First-principles data

Task: estimate the r²SCAN+D3(BJ) result for C₃I₆ (P1̄, #2).
Answer: calculated band gap E_g 0.96 eV